Calculated properties

- Rb2LiZrOF5 (I4mm, no. 107): r2SCAN+D3(BJ)-ATM (remark: doubtful) effective mass of electrons 7.19 m_0
- La2Pt2Mg (Immm, no. 71): HSE06 volume per atom 24 Å3/atom
- AsSeI (P21/m, no. 11): TASK effective mass of electrons 0.29 m_0
- BaAuSn3 (I4mm): r2SCAN+rVV10 heat of formation -0.6 eV atom⁻¹
- BVO4 (I41/amd, no. 141): PBEsol+U directional harmonic mean hole mass ⟨1/mh*⟩⁻¹ 1.771 m_0
- CdHg3ZnS5 (Imm2, no. 44), under 2 GPa pressure: r2SCAN+rVV10 volume per atom 23 Å3/atom
- Ta2VCo2Mo (C2/m): HSE06 (remark: without LO-TO splitting) highest phonon wavenumber at q = 0 (without LO–TO splitting) 345 1/cm
- BAs (boron monoarsenide) (R-3m, no. 166), keeping the BP lattice: GW (G₀W₀@PBEsol) calculated lowest direct bandgap 3.113 eV [experimental value: unstrained BAs (F-43m): smallest direct gap = 4.12 eV (298 K, ellipsometry)]
- AuAgIn (P4/nmm): optB88-vdW (remark: doubtful: it includes the strain energy of another functional's geometry) heat of formation -0.1 eV atom⁻¹
- MgBe3Se4 (P63mc, no. 186): r2SCAN effective mass of electrons 0.50 m_0
- VRuCoSi3 (R3m, no. 160), biaxially strained by +2% in the (0001) plane, cell otherwise fixed: r2SCAN lowest zone-centre optic mode frequency (negative when imaginary) 146.8 1/cm
- CuPt-type In0.5Al0.5P: GFN1-xTB (tight binding) (remark: without LO-TO splitting) highest phonon wavenumber at q = 0 (without LO–TO splitting) 373 1/cm
- Ag2ZnSnS2Se2 (Fmm2, no. 42): r2SCAN (remark: without LO-TO splitting) highest phonon wavenumber at q = 0 (without LO–TO splitting) 317 1/cm
- hexagonal close-packed elemental sodium: PBEsol lattice parameter along the a axis 3.705 Å, cell length c 6.103 Å, ρ_calc 1.052 g/cm3, mean nearest-neighbour distance 3.705 Å, mean Na–neighbor distance (12 nearest neighbors) 3.716 Å [experimental value: a = 3.767, c = 6.154 Å (hcp A3, below 51 K), density = 1.0095 g/cm³ (hcp, 5 K)]
- Mg2Zn2STe3 (Pmm2): r2SCAN-L volume per atom 28 Å3/atom
- Hf2Si3C4Ge (R3m), at 6 GPa: r2SCAN lowest zone-centre optic mode frequency (negative when imaginary) 38.89 1/cm
- SnS2 (stannic sulfide) (P42/nmc, no. 137): PBEsol on HSE06 bands+SOC electron mobility averaged over all directions at room temperature 230.5 cm2/V·s, ab-plane electron mobility μe at room temperature 215.9 cm2/V·s, electron mobility along the c axis at room temperature 259.6 cm2/V·s [experimental value: SnS2 (P-3m1): electron mobility = 50 cm²/(V s) (single crystal), electron mobility = 46 cm²/(V s) (single crystal, 298 K, n-type, vapor transport, annealed 500 C in sulfur)]
- YZnGa (P63mc, no. 186), under 4 GPa pressure: MS1 volume per atom 19 Å3/atom
- In4AlAs2Bi3 (Imm2): AM05 density of electronic states g(E) within roughly 0.2 eV on either side of the Fermi level 0.064 states/eV per atom
- ScAl2CNO (R-3m), -3% uniaxial strain along [11-20]: r2SCAN average transverse strain 0.773 %
- BaSrGe (F-43m, no. 216): r2SCAN G_VRH 13.76 GPa, aggregate Young's modulus Y (VRH) 35.09 GPa, elastic modulus C11 56.72 GPa, elastic modulus C12 10.60 GPa, elastic modulus C44 9.61 GPa
- ScCu4Au (F-43m, no. 216): HSE06 lowest zone-centre optic mode frequency (negative when imaginary) 89.04 1/cm
- InGa2Al3Sb6 (P3m1, no. 156), under 3 GPa pressure: HSE06 calculated energy band gap 1.0 eV
- Be2ZnHgS4 (P-42m, no. 111): PBEsol static εr 10